Calculated properties

wurtzite GaN with Mg on 12.5% of the cation sites and Ge on 12.5% of the cation sites, stress-free, one quasi-random Ga36Mg6Ge6N48 cell by r²SCAN+rVV10 => effective coordination of N atoms 3.9, average bond length of N 1.942 Å
Al0.83Sc0.17N with 2.08% cation-site La doping in the layered-hexagonal (h-BN-type) phase, layers held planar, zero stress, one Al39Sc8LaN48 special quasirandom structure (SQS) by r²SCAN+rVV10 => effective coordination of N atoms 4.5, average bond length of N 1.984 Å
polar orthorhombic (Pca21) ZrO2 with Ta on 12.5% of the cation sites and N on 6.25% of the anion sites, stress-free, one quasi-random Zr28Ta4O60N4 cell by r²SCAN+rVV10 => effective coordination of N atoms 3.6, average bond length of N 2.106 Å
GaN in the NaCl (B1) structure containing 4.17% calcium and 2.08% tantalum on the metal sites, zero stress, one Ga45Ca2TaN48 special quasirandom structure (SQS) by r²SCAN+rVV10 => effective coordination of N atoms 5.8, average bond length of N 2.115 Å
layered hexagonal (held flat) AlN with Mg on 4.17% of the cation sites and Ti on 4.17% of the cation sites, stress-free, one quasi-random Al44Mg2Ti2N48 cell by r²SCAN+rVV10 => effective coordination of N atoms 4.7, average bond length of N 1.953 Å
wurtzite-type AlN with zinc substituted on 8.33% and hafnium on 8.33% of the cation sites, (0001)-oriented film at -1% biaxial strain, single Al40Zn4Hf4N48 special quasirandom structure by r²SCAN+rVV10 => effective coordination of N atoms 3.9, average bond length of N 1.902 Å
wurtzite-type AlN with gallium substituted on 12.5% and gadolinium on 12.5% of the cation sites, zero stress, one Al36Ga6Gd6N48 special quasirandom structure (SQS) by r²SCAN+rVV10 => effective coordination of N atoms 3.7, average bond length of N 1.922 Å
wurtzite-type AlN with calcium substituted on 16.7% and silicon on 16.7% of the cation sites, (0001)-oriented film at -2% biaxial strain, single Al32Ca8Si8N48 special quasirandom structure by r²SCAN+rVV10 => effective coordination of N atoms 3.3, average bond length of N 1.854 Å
wurtzite-type GaN with zinc substituted on 25% and hafnium on 25% of the cation sites, zero stress, one Ga24Zn12Hf12N48 special quasirandom structure (SQS) by r²SCAN+rVV10 => effective coordination of N atoms 3.9, average bond length of N 1.996 Å
monoclinic P21/c Hf0.5Zr0.5O2 with 9.38% anion-site N doping and 4.69% of O sites vacant for charge compensation, zero stress, one Hf16Zr16O55N6 special quasirandom structure (SQS) by r²SCAN+rVV10 => effective coordination of N atoms 3.7, average bond length of N 2.129 Å
B-doped rocksalt Al0.75Sc0.25N with 12.5% of the cation sites substituted, zero stress, one Al30Sc12B6N48 special quasirandom structure (SQS) by r²SCAN+rVV10 => effective coordination of N atoms 4.0, average bond length of N 1.881 Å
Y-doped rocksalt Al0.75Sc0.25N with 12.5% of the cation sites substituted, zero stress, one Al30Sc12Y6N48 special quasirandom structure (SQS) by r²SCAN+rVV10 => effective coordination of N atoms 5.4, average bond length of N 2.113 Å
sphalerite-type AlN with Zn and Hf occupying 16.7% and 16.7% of the cation sublattice, respectively, zero stress, one Al32Zn8Hf8N48 special quasirandom structure (SQS) by r²SCAN+rVV10 => effective coordination of N atoms 3.9, average bond length of N 1.936 Å
Al-doped rocksalt Ga0.75Sc0.25N with 33.3% of the cation sites substituted, zero stress, one Ga20Al16Sc12N48 special quasirandom structure (SQS) by r²SCAN+rVV10 => effective coordination of N atoms 5.8, average bond length of N 2.110 Å
AlN:Ca,Si (8.33 and 8.33 cat%, respectively), layered hexagonal structure with the layers fixed flat, Al40Ca4Si4N48 SQS supercell, one configuration, coherent with wurtzite (0001) at -1% biaxial strain by r²SCAN+rVV10 => effective coordination of N atoms 3.2, average bond length of N 1.799 Å
polar Pca2₁ ZrO2 with cation-site Nb and anion-site N fractions of 12.5% and 6.25% respectively, zero stress, one Zr28Nb4O60N4 special quasirandom structure (SQS) by r²SCAN+rVV10 => effective coordination of N atoms 3.6, average bond length of N 2.098 Å
In-doped rocksalt Al0.67Sc0.33N with 16.7% of the cation sites substituted, zero stress, one Al24Sc16In8N48 special quasirandom structure (SQS) by r²SCAN+rVV10 => effective coordination of N atoms 5.6, average bond length of N 2.138 Å
wurtzite AlN with Mg on 8.33% of the cation sites and Zr on 8.33% of the cation sites, (0001) film at +1% biaxial strain, one quasi-random Al40Mg4Zr4N48 cell by r²SCAN+rVV10 => effective coordination of N atoms 3.9, average bond length of N 1.924 Å
wurtzite-type GaN with lithium substituted on 12.5% and silicon on 25% of the cation sites, zero stress, one Ga30Si12Li6N48 special quasirandom structure (SQS) by r²SCAN+rVV10 => effective coordination of N atoms 3.6, average bond length of N 1.876 Å
La-doped zinc-blende Al0.67Sc0.33N (16.7% of cations replaced), zero stress, one Al24Sc16La8N48 special quasirandom structure (SQS) by r²SCAN+rVV10 => effective coordination of N atoms 3.4, average bond length of N 1.998 Å
zinc blende GaN with Sr on 8.33% of the cation sites and Zr on 8.33% of the cation sites, stress-free, one quasi-random Ga40Sr4Zr4N48 cell by r²SCAN+rVV10 => effective coordination of N atoms 3.7, average bond length of N 1.969 Å
Gd-doped rocksalt Ga0.75Sc0.25N with 16.7% of the cation sites substituted, zero stress, one Ga28Sc12Gd8N48 special quasirandom structure (SQS) by r²SCAN+rVV10 => effective coordination of N atoms 4.6, average bond length of N 2.130 Å
Y-doped wurtzite Al0.75Sc0.25N with Y on 8.33% of cation sites, (0001)-oriented film at +1% biaxial strain, single Al32Sc12Y4N48 special quasirandom structure by r²SCAN+rVV10 => effective coordination of N atoms 3.7, average bond length of N 1.959 Å
Ga0.75Sc0.25N with 12.5% cation-site In doping in the layered-hexagonal (h-BN-type) phase, layers held planar, zero stress, one Ga30Sc12In6N48 special quasirandom structure (SQS) by r²SCAN+rVV10 => effective coordination of N atoms 4.0, average bond length of N 2.037 Å